According to GGA-PBEsol, a neutral V_Pr center in PrCu₂Ge₂ [I4/mmm, no. 139] (25-atom cell) has an average DOS within approximately ±0.4 eV of the Fermi level of 1.246 states/eV per atom, a spin polarisation of the electronic states near the Fermi level of 70.81 %, a net magnetic moment of the simulation cell (spin only) of 8.467 μB and a max. atomic spin moment m_s of 2.014 μB. At the HSE12 level, the (112̄0) surface of ordered Mg₀.₅Cd₀.₅Te [R3m, no. 160] (11.4 Å film) shows an IP of 6.2 eV. At the r²SCAN level, the (100) surface of SrRuSn3 [I4mm] (9.6 Å film) shows a specific surface energy of 0.8 J/m². According to r²SCAN, the (0001) surface of Fe6ZrGe4 [R-3m] (6.6 Å film) (remark: not the ground state) has a max. atomic spin moment m_s of 2.965 μB. According to HSE, the (112̄0) surface of Cs₂NaMnH₆ [P3̄m1, no. 164] (6.2 Å film) has an IP of 2.9 eV. According to rMS-RPBEl, an O_F center (3-fold site) in beta-Na₂ThF₆ (1 in 18) has a net magnetic moment of the simulation cell (spin only) of 1.001 μB and a max. atomic spin moment m_s of 0.734 μB. At the GGA-PBEsol level, a Zn_Mn center in MnAu₂ [Pnma, no. 62] (1 in 8) shows an average DOS within approximately ±0.4 eV of the Fermi level of 0.514 states/eV per atom, a spin polarisation of the electronic states near the Fermi level of -5.15 %, a net magnetic moment of the simulation cell (spin only) of 4 μB and a max. atomic spin moment m_s of 3.965 μB. According to rVV10, a sheet of 4H-AgI [P63mc] (2 layers) has a conduction-band effective mass of 0.28 mₑ. According to TM, the (001) surface of AuSnSb [P213] (10.0 Å film) has an average DOS within approximately ±0.2 eV of the Fermi level of 0.349 states/eV per atom. Experiment gives CdO (Fm-3m) a formation enthalpy of -258.35 kJ/mol, or -1.3388 eV/atom (single crystal, 298 K). According to N12, CdO [Pm3̄n, no. 223] has a formation energy of -0.9 eV per atom. According to HISS, CsLaMnCl6 [P312] has a calculated widest gap in the density of states around E_F of 5.994 eV, a calculated HOMO-LUMO energy gap ΔE_HL of 5.994 eV and a max. atomic spin moment m_s of 4.660 μB. At the GGA-PBEsol level, the (001) surface of rock salt AgF [Fm3̄m, no. 225] (12.2 Å film) shows an average nearest-neighbor distance ⟨d_NN⟩ of 2.435 Å, a slab thickness between the outermost nuclei of 9.998 Å and a minimum distance between any two atoms of 2.408 Å. According to HSE, NaLi₂AgI₄ [Aem2, no. 39] has a calculated bandgap of 4.0 eV. According to r2SCAN+rVV10, Cr substituting for V in Zr2TiVN4 [R3m] (1 in 4) has a spin polarisation of the electronic states near the Fermi level of 16.80 %, a net magnetic moment of the simulation cell (spin only) of 7.137 μB and a max. atomic spin moment m_s of 2.456 μB. At the LDA (VWN) level, the (111) surface of L12 UPb₃ (10.9 Å film) (remark: not the ground state) shows a total magnetic moment per atom of 0.7 Bohr magnetons per atom. According to SevenNet-0 (machine-learned potential), La4In2O [I4/mmm] has a bulk modulus B of 53 GPa. According to PET-OMAD-S (machine-learned potential), Pb₆Sn₆S₈TeSe₃ [Cm, no. 8] has a modulus of rigidity (Hill average) of 24.86 GPa, a Hill-averaged Young's modulus of 64.36 GPa, a highest Gamma-point phonon wavenumber of the calculated cell of 216.1 cm^-1, an E_mix (ref. Pb₃Sn₃S₄Se₂ and Pb₃Sn₃S₄Te₂, both P3m1) of 2.846 meV per atom, a Poisson's ratio (Hill) of 0.295 and a longitudinal acoustic velocity (polycrystalline average) of 3.522 km/s. At the MS-PBEl level, a Pb_Tl center in KTlI₂ [R3̄m, no. 166] (1 in 7) (remark: doubtful: it includes the strain energy of another functional's geometry) shows a substitution energy E_sub of 1.9 eV. At the vdW-DF-cx level, La6PtSe3S2 [P-1] shows an average DOS within approximately ±0.4 eV of the Fermi level of 0.613 states/eV per atom. According to LDA, the (100) surface of UGeTe [I4/mmm, no. 139] (6.1 Å film) has an average DOS within approximately ±0.2 eV of the Fermi level of 3.006 states/eV per atom, a spin polarisation of the electronic states near the Fermi level of 84.40 % and a max. atomic spin moment m_s of 2.035 μB. According to rVV10, a neutral Mo interstitial in WMo3S6Te2 [P-6m2] (36-atom cell, from the pure elements) (remark: doubtful: the cells may differ in a second way, such as a distortion that only some of them made, so their differences needn't come from the stated change) has a defect formation energy of 2.8 eV. At the MS0 level, a neutral V_I center in Cd₄AsSe₂I [I4̄2m, no. 121] (32-atom cell, from the pure elements) (remark: doubtful: it includes the strain energy of another functional's geometry) shows a defect formation energy of 2.9 eV. At the HSE level, the (110) surface of Ti₃TaCoAl₅ [P4mm, no. 99] (5.9 Å film) (remark: doubtful: the cells may be in different spin or electronic states, so their differences needn't come from the stated change) shows an average DOS within approximately ±0.2 eV of the Fermi level of 0.516 states/eV per atom. At the HSE06+D3(BJ) level, Ta2W4PS9Se2 [P1] (close pair) shows an average DOS within approximately ±0.4 eV of the Fermi level of 0.208 states/eV per atom.